DFT-PBEsol run on Ti2FeIr2CuGa2 [No. 115] finished: electronic DOS in a window of about ±0.2 eV centered on the Fermi energy = 0.597 states/eV per atom, G_VRH = 71.68 GPa, VRH Young's modulus = 193.7 GPa, second-order elastic constant C11 = 338.9 GPa, second-order elastic constant C12 = 116.0 GPa, second-order elastic constant C13 = 196.3 GPa
PET-MAD-S 1.6 (machine-learned potential) run on GaB2P3 [Imm2] finished: lowest zone-centre optic mode frequency (negative when imaginary) = 159.9 cm⁻¹
PET-MAD-S 1.6+D3(BJ) (machine-learned potential) run on Fr2Cu2TiTe4 [C222] finished: average volume per atom = 33.0 A^3/atom
PET-MAD-S 1.6 (machine-learned potential) run on stannite Ag2ZnSnTe4 finished: E_f = -0.27 eV atom⁻¹
DFT-PBEsol run on Ru3Rh2Al5 [P2/m] finished: Debye temperature from elastic constants = 538.5 K
PET-OMAD-S (machine-learned potential) run on AuAgSn [No. 216] finished: bulk modulus B = 86 GPa
TM run on YAu2Si2 [I4/mmm] finished: average volume per atom = 18.0 A^3/atom
DFT (r2SCAN) run on LaZrCo2Si2 [No. 164], (0001) biaxial strain, ε = -3% (remark: doubtful: two programs disagree under PBEsol) finished: minimum first-shell coordination distance d_min of Zr = 2.639 angstrom
PET-OMat-S (machine-learned potential) run on Nb2FePtSn2 [No. 122], (100) biaxial strain, ε = -3% finished: energy relative to the unstrained structure = 30.24 meV atom⁻¹, average in-plane normal stress (+ tensile, − compressive) = -8.541 GPa
PBEsol+SOC run on KTaN2 [I-42d] (remark: doubtful: it includes the strain energy of another functional's geometry) finished: E_f = -0.97 eV atom⁻¹
DFT (LDA) run on Hg2AgAlTe4 [No. 121] finished: E_f = -0.19 eV atom⁻¹
DFT (r2SCAN) run on Ag2HgSnSSe3 [Cm] finished: E_f = -0.30 eV atom⁻¹